compound & symmetry & system & experiment & method & result \\
\hline
monoclinic LiNiF₂ & No. 12 & - & - & r2SCAN+U & cell volume per atom 10.4 Å3/atom \\
Rb2Ba4O & F-43m & - & - & PBE & cell volume per atom 68.5 Å3/atom \\
Pb2SnClF5 & Cm & - & - & r2SCAN+rVV10 & ΔEf -2.38 eV atom⁻¹ \\
tetragonal KTlF₂ & No. 99 & - & - & HSE06 & theoretical minimum vertical gap between the valence and conduction bands 3.83 eV \\
MnS & P63mc & - & ordered moment = 5 μB (wurtzite, for Mn) & HSE06 & maximum on-site magnetic moment 4.31 μB; magnetization 0.00 T; energy advantage of parallel spin alignment over the best alternative arrangement -110 meV per magnetic atom \\
orthorhombic WS₂ (tungsten disulfide) & No. 58 & - & WS2 (P63/mmc): cohesive energy = 5.78 eV per atom; WS2 (molybdenite, P63/mmc): density = 7.7325 g/cm³ (299 K, X-ray diffraction) & r2SCAN+rVV10 & crystal density 8.10 g cm⁻³; signed distance to the hull of all other phases (positive above) 390 meV per atom; atomisation energy per atom 5.38 eV atom⁻¹; density of states at the Fermi level 0.44 per eV per atom \\
BaAu4In4 & I422 & - & - & r2SCAN & cell volume per atom 26.5 Å3/atom \\
tetragonal CaCuTeF & No. 129 & - & - & r2SCAN & crystal density 5.52 g cm⁻³; signed distance to the hull of all other phases (positive above) 49 meV per atom; atomisation energy per atom 4.33 eV atom⁻¹ \\
trigonal Cs₂PdC₂ & No. 164 & - & - & r2SCAN & magnetic moment per atom 0.00 Bohr magnetons per atom \\
orthorhombic YSeCl & No. 59 & - & - & r2SCAN & ε∞ (r2SCAN) 4.54 \\
trigonal LaAlSi₂ & No. 164 & - & - & phonons alone in r2SCAN, at 300 K & electron λ_mfp (300 K, r2SCAN) 9.1 nm \\
Cs2Po2O5 & Amm2 & - & - & HSE06 & theoretical Eg 2.14 eV \\
tetragonal RbTlAl₂Te₄ & No. 97 & - & - & r2SCAN+rVV10 & magnetic moment per atom 0.00 Bohr magnetons per atom \\
garnet-type Na₃Li₃Sc₂F₁₂ & - & - & - & r2SCAN & magnetic moment per atom 0.00 Bohr magnetons per atom \\
cubic MgHfOs₂ & No. 225 & - & - & PBEsol & magnetic moment per atom 0.00 Bohr magnetons per atom \\
MgRuSb & P4/nmm & - & - & r2SCAN & cell volume per atom 19.6 Å3/atom \\
trigonal AcTh₂BiSb₂ & No. 164 & - & - & r2SCAN & crystal density 9.03 g cm⁻³; signed distance to the hull of all other phases (positive above) 44 meV per atom; atomisation energy per atom 4.92 eV atom⁻¹; density of states at the Fermi level 0.60 per eV per atom \\
monoclinic Rb₂AlB₃O₇ & No. 14 & - & - & r2SCAN & crystal density 3.24 g cm⁻³; signed distance to the hull of all other phases (positive above) 28 meV per atom; atomisation energy per atom 6.01 eV atom⁻¹ \\
monoclinic Ba₂CaUO₆ & No. 14 & - & - & HSE06 & theoretical Eg 4.13 eV \\
cubic perovskite rubidium magnesium fluoride & - & - & - & r2SCAN+rVV10 & crystal density 4.20 g cm⁻³; signed distance to the hull of all other phases (positive above) -21 meV per atom; atomisation energy per atom 4.66 eV atom⁻¹ \\
orthorhombic Cs₂AuP & No. 63 & - & - & r2SCAN+rVV10 & frequency of the lowest Γ-point optical mode 37 cm-1; maximum zone-center phonon frequency with LO-TO splitting 302 cm-1 \\
BSeBr & P21/c & - & - & r2SCAN+rVV10 & ΔEf -0.30 eV atom⁻¹ \\
monoclinic K₄Li₃Be₃(BF₄)F₁₂ & No. 9 & - & - & r2SCAN & ε∞ 1.71 \\
rhombohedral Li₃Lu₂Te₄ & No. 166 & wavelength: 633, thickness: 10 & - & r2SCAN, from the optical spectrum & Drude plasma frequency 2.83 eV \\